TlLaC2O6 [C2/c] | G0W0@r2SCAN (with r2SCAN's spin-orbit coupling added) | smallest direct bandgap in single-shot GW (G₀W₀) with spin–orbit effects 7.10 eV | computed G₀W₀+SOC gap difference Eg(direct) − Eg(fundamental) 0.11 eV
mullite-type Al4Bi2O9 | G0W0@r2SCAN (with r2SCAN's spin-orbit coupling added) | smallest direct bandgap in single-shot GW (G₀W₀) with spin–orbit effects 4.69 eV | computed G₀W₀+SOC gap difference Eg(direct) − Eg(fundamental) 0.00 eV
coesite (silicon dioxide) | G0W0@r2SCAN | smallest direct bandgap in single-shot GW (G₀W₀) with spin–orbit effects 9.75 eV | computed G₀W₀+SOC gap difference Eg(direct) − Eg(fundamental) 0.21 eV
BaB2S4 [Cc] | G0W0@r2SCAN (with r2SCAN's spin-orbit coupling added) | smallest direct bandgap in single-shot GW (G₀W₀) with spin–orbit effects 4.34 eV | computed G₀W₀+SOC gap difference Eg(direct) − Eg(fundamental) 0.08 eV
ordered Mg0.75Zn0.25S [P-43m] | G0W0@r2SCAN (with r2SCAN's spin-orbit coupling added) | smallest direct bandgap in single-shot GW (G₀W₀) with spin–orbit effects 4.93 eV | computed G₀W₀+SOC gap difference Eg(direct) − Eg(fundamental) 0.00 eV
In2Li2SiSe6 [Cc] | G0W0@r2SCAN (with r2SCAN's spin-orbit coupling added) | smallest direct bandgap in single-shot GW (G₀W₀) with spin–orbit effects 2.95 eV | computed G₀W₀+SOC gap difference Eg(direct) − Eg(fundamental) 0.00 eV
ordered Mg0.25Zn0.75S [I-42m] | G0W0@r2SCAN (with r2SCAN's spin-orbit coupling added) | smallest direct bandgap in single-shot GW (G₀W₀) with spin–orbit effects 4.08 eV | computed G₀W₀+SOC gap difference Eg(direct) − Eg(fundamental) 0.00 eV
AlGeO3 [P-31m] | G0W0@r2SCAN (with r2SCAN's spin-orbit coupling added) | smallest direct bandgap in single-shot GW (G₀W₀) with spin–orbit effects 6.18 eV | computed G₀W₀+SOC gap difference Eg(direct) − Eg(fundamental) 0.00 eV
beryllium diphosphide [P21/c] | G0W0@r2SCAN | smallest direct bandgap in single-shot GW (G₀W₀) with spin–orbit effects 1.99 eV | computed G₀W₀+SOC gap difference Eg(direct) − Eg(fundamental) 0.03 eV
HgMg2Se3 [P-4m2] | G0W0@r2SCAN (with r2SCAN's spin-orbit coupling added) | smallest direct bandgap in single-shot GW (G₀W₀) with spin–orbit effects 1.71 eV | computed G₀W₀+SOC gap difference Eg(direct) − Eg(fundamental) 0.00 eV
ordered Mg0.5Hg0.5Te [R3m] | G0W0@r2SCAN (with r2SCAN's spin-orbit coupling added) | smallest direct bandgap in single-shot GW (G₀W₀) with spin–orbit effects 0.88 eV | computed G₀W₀+SOC gap difference Eg(direct) − Eg(fundamental) 0.00 eV
InYSe3 [Cmc21] | G0W0@r2SCAN (with r2SCAN's spin-orbit coupling added) | smallest direct bandgap in single-shot GW (G₀W₀) with spin–orbit effects 2.54 eV | computed G₀W₀+SOC gap difference Eg(direct) − Eg(fundamental) 0.00 eV
Sn2MgO5 [Cmcm] | G0W0@r2SCAN (with r2SCAN's spin-orbit coupling added) | smallest direct bandgap in single-shot GW (G₀W₀) with spin–orbit effects 4.56 eV | computed G₀W₀+SOC gap difference Eg(direct) − Eg(fundamental) 0.16 eV
rock-salt BaS [Fm-3m] | G0W0@r2SCAN (with r2SCAN's spin-orbit coupling added) | smallest direct bandgap in single-shot GW (G₀W₀) with spin–orbit effects 3.93 eV | computed G₀W₀+SOC gap difference Eg(direct) − Eg(fundamental) 0.10 eV
Ca4GeN4 [P21/c] | G0W0@r2SCAN (with r2SCAN's spin-orbit coupling added) | smallest direct bandgap in single-shot GW (G₀W₀) with spin–orbit effects 2.69 eV | computed G₀W₀+SOC gap difference Eg(direct) − Eg(fundamental) 0.00 eV
TiAgLaO4 [P4/nmm] | G0W0@r2SCAN (with r2SCAN's spin-orbit coupling added) | smallest direct bandgap in single-shot GW (G₀W₀) with spin–orbit effects 3.36 eV | computed G₀W₀+SOC gap difference Eg(direct) − Eg(fundamental) 0.28 eV
ZrBiO4 [P2/c] | G0W0@r2SCAN (with r2SCAN's spin-orbit coupling added) | smallest direct bandgap in single-shot GW (G₀W₀) with spin–orbit effects 1.31 eV | computed G₀W₀+SOC gap difference Eg(direct) − Eg(fundamental) 0.24 eV
scandium oxysulfide [P63/mmc] | G0W0@r2SCAN | smallest direct bandgap in single-shot GW (G₀W₀) with spin–orbit effects 4.34 eV | computed G₀W₀+SOC gap difference Eg(direct) − Eg(fundamental) 0.46 eV
tetragonal PbTiO3 [P4mm] | G0W0@r2SCAN (with r2SCAN's spin-orbit coupling added) | smallest direct bandgap in single-shot GW (G₀W₀) with spin–orbit effects 4.02 eV | computed G₀W₀+SOC gap difference Eg(direct) − Eg(fundamental) 0.54 eV
Hg2AgBSe4 [I-42m] | G0W0@r2SCAN (with r2SCAN's spin-orbit coupling added) | smallest direct bandgap in single-shot GW (G₀W₀) with spin–orbit effects 0.89 eV | computed G₀W₀+SOC gap difference Eg(direct) − Eg(fundamental) 0.16 eV
Ca6Ge2O [P21/c] | G0W0@r2SCAN (with r2SCAN's spin-orbit coupling added) | smallest direct bandgap in single-shot GW (G₀W₀) with spin–orbit effects 1.34 eV | computed G₀W₀+SOC gap difference Eg(direct) − Eg(fundamental) 0.28 eV
InAlN2 [Pna21] | G0W0@r2SCAN (with r2SCAN's spin-orbit coupling added) | smallest direct bandgap in single-shot GW (G₀W₀) with spin–orbit effects 3.07 eV | computed G₀W₀+SOC gap difference Eg(direct) − Eg(fundamental) 0.00 eV
InBi3S6 [P21/m] | G0W0@r2SCAN (with r2SCAN's spin-orbit coupling added) | smallest direct bandgap in single-shot GW (G₀W₀) with spin–orbit effects 1.50 eV | computed G₀W₀+SOC gap difference Eg(direct) − Eg(fundamental) 0.00 eV
ordered Mg0.8Zn0.2S [I-4] | G0W0@r2SCAN (with r2SCAN's spin-orbit coupling added) | smallest direct bandgap in single-shot GW (G₀W₀) with spin–orbit effects 5.09 eV | computed G₀W₀+SOC gap difference Eg(direct) − Eg(fundamental) 0.00 eV